Crystal; Symmetry; Case; Method; Remark; Result; measured
Fe₃GaO₆; R3; lead-for-gallium substitution (PbGa), 1 in 4; PBE; -; substitutional energy 3.0 eV; -
Pb4CdSTe4; R3m; -; LDA; doubtful; conduction-band effective mass 0.14 mₑ; -
ordered MgSn₀.₅Si₀.₅N₂; I4̄; neutral magnesium vacancy (VMg) (site 2 of 2), 32-atom cell; PBEsol; -; "average outward displacement of the defect's nearest neighbors 0.198 Å; maximum host-atom displacement 0.200 Å"; -
β-Si₃N₄(0001) slab; P6₃/m; 4.4 Å film; PBEsol+D3; -; ionisation energy 5.9 eV; -
Pb3Cd2SeTe4; R-3m; (11-20) surface, 4.4 Å film; PBE; -; ionisation energy 4.8 eV; -
InGaSSe; R3m; sheet, 2 layers; PBE+D3(BJ); -; calculated lowest direct band-gap energy E_dir 1.307 eV; -
WTe2; R3m; -; PBE0@PBE; -; calculated band gap E_g 1.9 eV; WTe2 (1T', 6-layer polytype): band gap = 0.06 eV (quantum spin Hall monolayer on bilayer graphene/6H-SiC, ARPES)
MgO(110) slab; -; 6.0 Å film; r2SCAN; -; electron affinity (EA) 2.3 eV; MgO (Fm-3m): electron affinity = 1 eV
RuCo₃Si₈; Cmmm; -; PW91; doubtful: it includes the strain energy of another functional's geometry; formation energy from the elements -0.4 eV/atom; -
Cs3BrI2; P4/mmm; (110) surface, 12.5 Å film; HSE06@PBE; -; electron affinity (EA) 1.1 eV; -
ZrSeTe; P3m1; sheet, 2 layers; r2SCAN+D3(BJ); -; energy of cleavage 0.4 J/m2; -
Cd₂ZnS₃(112̄0) slab; P3m1; 4.1 Å film; PBE; -; "mean nearest-neighbor separation 2.374 Å; height difference between the highest and lowest nuclei in the film 2.542 Å; minimum atomic pair distance r_min 2.267 Å"; -
Mn6SnBi; P-6m2; neutral Mn vacancy (10-fold site), 24-atom cell, from the pure elements; PET-OMat-S (machine-learned potential); -; energy of formation 1.0 eV; -
Mg4HfTiO8; C2/m; neutral H interstitial, 28-atom cell; HSE06; -; calculated energy of the lowest unoccupied state relative to the highest occupied state 0.000 eV; -
NbMo(110) slab; Pm3̄m; 9.1 Å film; RPBE; -; average DOS within approximately ±0.2 eV of the Fermi level 0.860 states/eV per atom; -
PtNi2Si6; P-3m1; (11-20) surface, 5.9 Å film; PBE; -; calculated band gap E_g 0.0 eV; -